Calculated properties

Formula  Space group  System  Functional  Remark  me* [m₀]
Sr3MoO6  P21/c  -  r2SCAN meta-GGA  -  1.07
HRhS2  Pmn2_1  -  HLE16  -  0.30
ordered MgSb0.5P1.5  Cmc2_1  -  PBEsol+D3(BJ)  -  0.39
Mg2SnGe2O8  C2/m  -  OFR2  -  0.31
Rb2PdH6  Fm-3m  -  LDA+SOC  -  0.68
SnPbCd2Br4I4  P-1  +0.75% biaxial strain in the (100) plane  r2SCAN+rVV10+SOC  -  0.63
C3H3N7S3  P-1  at 1.5 GPa  HISS  doubtful  1.14
AgCuAl2S4  I-42m  -  HSE06 hybrid DFT  -  0.25
ordered Zr0.5Ti0.5PtSi  P-4m2  -  N12  -  0.52
ullmannite-type IrBiSe  -  -1.6% uniaxial strain along [111]  r2SCAN meta-GGA  -  0.26
CdPbSeTe  P4/nmm  -  HLE17  -  0.31
Pb6S3SeTe2  Cm  -  DFT (PBEsol)  -  0.47
ordered Mg0.875Cd0.125O  R-3m  -  r2SCAN meta-GGA  -  0.71
Cs2PbTe2  Ibam  +2.4% biaxial strain in the (001) plane, other dimensions held  HSE06 hybrid DFT  doubtful  1.19
Sc2InGa2N5  P-1  P-1 order with 56% unlike pairs  DFT (PBEsol)  -  0.56
BNH2  P43212  at 0.5 GPa  rVV10  -  1.55